(100)-oriented tetragonal lanthanum oxyfluoride surface (P4/nmm), LaOF termination above LaOF, from the bulk band edges / r2SCAN / electron affinity χ: -0.02 eV
(010)-oriented Cd₃Se₂S surface (Cc), Cd₂SeS termination above Cd₂SeS, from the bulk band edges / r²SCAN+rVV10 / electron affinity χ: 4.95 eV
(110)-oriented AgCd₂GaTe₄ surface (I4̄2m), AgGaTe₂ termination above Te, from the bulk band edges / HSE06 / electron affinity χ: 4.16 eV
(101̄7)-oriented ordered Mg₀.₅Cd₀.₅O surface (R3̄m), half a plane of Cd termination above O, from the bulk band edges / r2SCAN / electron affinity χ: 2.86 eV
(001)-oriented double perovskite strontium magnesium tungstate surface (I4/m), Sr₂O₂ termination above MgWO₄, from the bulk band edges / HSE06 / electron affinity χ: 0.96 eV
(110)-oriented Cs₄TlSbCl₁₂ surface (I4₁/amd), half a plane of Cl termination above 2 Cl, 2 Cs, TlSbCl₄, 2 Cs, 2 Cl and 4 Cl, from the bulk band edges / HSE06 / electron affinity χ: 5.60 eV
(101̄1)-oriented 2H-cuprous chromite surface, half a plane of Cr termination above O, from the bulk band edges / r²SCAN+U / electron affinity χ: 2.14 eV
(011)-oriented CoC₈O₄F₄·4H₂O surface (P1̄), F termination above H, from the bulk band edges / r²SCAN+U+rVV10 / electron affinity χ: 3.27 eV
(111̄)-oriented Cu₂Al₂Te₃S surface (C2), CuAlTeS termination above Cu, from the bulk band edges / HSE06 / electron affinity χ: 3.55 eV
(121)-oriented perovskite yttrium chromite surface, O termination above 3 O, from the bulk band edges / HSE06 / electron affinity χ: 2.27 eV
(102)-oriented InSbSe₃ surface (Pnma), Se termination above InSbSe, from the bulk band edges / HSE06 / electron affinity χ: 4.47 eV
(100)-oriented orthorhombic bismuth selenide surface, Se termination above Bi, from the bulk band edges / HSE06 / electron affinity χ: 4.14 eV